compound  symmetry  case  functional  remark  result
Cs₄FrHBr₄  I4/m, #87  -  r2SCAN  -  max. Γ phonon freq. (computed cell) 395.4 cm⁻¹
yttrium manganese tin silicide YMn₂SnSi  Cmcm, #63  -  r2SCAN  doubtful: the cells may be in different spin or electronic states, so their differences needn't come from the stated change  max. Γ phonon freq. (computed cell) 355.6 cm⁻¹
ScGaCo₂ intermetallic  I4/mmm, #139  -  PET-OMat-S (machine-learned potential)  -  max. Γ phonon freq. (computed cell) 284.2 cm⁻¹
ordered ZnS₀.₂₅Te₀.₇₅  Pmm2, #25  -  PBEsol  -  max. Γ phonon freq. (computed cell) 287.1 cm⁻¹
GaAlCu₂S₂Se₂  C2, #5  -  Hartree-Fock  -  max. Γ phonon freq. (computed cell) 431.2 cm⁻¹; ΔH_mix relative to CuAlSSe (I212121) and CuGaSSe (I212121) 0.526 meV atom⁻¹
SiGe₂  Cm, #8  -  PBEsol  -  max. Γ phonon freq. (computed cell) 400.9 cm⁻¹
PbCdGe₂P₄  I4̄, #82  -  PET-OMAD-S (machine-learned potential)  -  max. Γ phonon freq. (computed cell) 359.8 cm⁻¹
wurtzite HgTe  P63mc  -  r2SCAN  -  max. Γ phonon freq. (computed cell) 139.5 cm⁻¹
CuAlCl4  I-4  -  PET-OMat-S (machine-learned potential)  -  max. Γ phonon freq. (computed cell) 485.9 cm⁻¹
Tl₄H₄Te₃Se  P1, #1  -  rVV10  doubtful: it relaxed to a cell whose proportions differ from the given one's by over 8%  max. Γ phonon freq. (computed cell) 4218 cm⁻¹; ΔH_mix relative to TlHSe (P1̄) and TlHTe (P1̄) 2.680 meV atom⁻¹
MoBr3  C2/m  -  rVV10  -  max. Γ phonon freq. (computed cell) 282.1 cm⁻¹; maximum local spin moment 1.553 μB
Nb₃Fe intermetallic  C2/m, #12  -  r2SCAN  doubtful  max. Γ phonon freq. (computed cell) 245.1 cm⁻¹
zinc-blende MgSe  F-43m  -  PBEsol  -  max. Γ phonon freq. (computed cell) 314.8 cm⁻¹
SnCdRbKCl₆  R3, #146  -  PET-OMAD-S (machine-learned potential)  -  max. Γ phonon freq. (computed cell) 254.6 cm⁻¹
CoSbS  Pca2₁, #29  -  r2SCAN  -  max. Γ phonon freq. (computed cell) 370.6 cm⁻¹
Ga₂Al₂CdZnO₈  C2/m, #12  -  HSE06  -  max. Γ phonon freq. (computed cell) 731.8 cm⁻¹; ΔH_mix relative to ZnCdGa₄O₈ (C2/m) and ZnCdAl₄O₈ (C2/m) 18.26 meV atom⁻¹
Ba2CaSeO6  Fm-3m  -  MACE-MPA-0+D3(BJ) (machine-learned potential)  -  max. Γ phonon freq. (computed cell) 666.6 cm⁻¹; ΔH_mix relative to Ba₃SeO₆ (R3̄) and Ca₃SeO₆ (R3̄) -108.5 meV atom⁻¹
Rh₂SnPb₃ intermetallic  Pn3̄m, #224  -  r2SCAN  -  max. Γ phonon freq. (computed cell) 144.2 cm⁻¹
Sc3Hf  Immm  -  MACE-MPA-0 (machine-learned potential)  -  max. Γ phonon freq. (computed cell) 201.2 cm⁻¹
In4As3P  Cm  -  r2SCAN  -  max. Γ phonon freq. (computed cell) 301.7 cm⁻¹
AgPtCuAl intermetallic  Pmmm, #47  -  PET-MAD-S 1.6 (machine-learned potential)  -  max. Γ phonon freq. (computed cell) 268.2 cm⁻¹
CdSnAsBi  I212121  -  r2SCAN  -  max. Γ phonon freq. (computed cell) 197.6 cm⁻¹
PdSn2  Fm-3m  -  PET-OMat-S (machine-learned potential)  -  max. Γ phonon freq. (computed cell) 145.0 cm⁻¹
SnO2  P3221  -  r2SCAN  -  max. Γ phonon freq. (computed cell) 795.5 cm⁻¹
GeSb3  R-3m  -  HSEsol  -  max. Γ phonon freq. (computed cell) 170.8 cm⁻¹
indium bismuth sulfide InBiS₂  R3̄m, #166  -  r2SCAN  -  max. Γ phonon freq. (computed cell) 215.0 cm⁻¹
BiAgFr₂Br₅Cl  I4mm, #107  -  PBEsol  -  max. Γ phonon freq. (computed cell) 210.6 cm⁻¹; ΔH_mix relative to Fr₂AgBiCl₆ (Fm3̄m) and Fr₂AgBiBr₆ (Fm3̄m) 2.095 meV atom⁻¹
CuAg₂ intermetallic  Fmmm, #69  -  EAM (force field)  doubtful: the cells may differ in a second way, such as a distortion that only some of them made, so their differences needn't come from the stated change  max. Γ phonon freq. (computed cell) 190.6 cm⁻¹
AlB2-type Ga₂Ba  -  -  PET-OMat-S (machine-learned potential)  -  max. Γ phonon freq. (computed cell) 184.5 cm⁻¹
Au3SnBi2  Fmmm  -  MACE-MPA-0 (machine-learned potential)  -  max. Γ phonon freq. (computed cell) 113.9 cm⁻¹
Cs₂TeI₃Cl₃  Fmm2, #42  -  PET-MAD-S 1.6 (machine-learned potential)  -  max. Γ phonon freq. (computed cell) 248.2 cm⁻¹
rubidium chromium fluoride Rb₂CrF₅  P4/mmm, #123  +4.5% biaxial strain in the (001) plane  HSE06  -  max. Γ phonon freq. (computed cell) 617.9 cm⁻¹; maximum local spin moment 2.570 μB; strain energy per atom 9.891 meV atom⁻¹; direction-averaged in-plane stress σ_ip (positive for tension) 1.671 GPa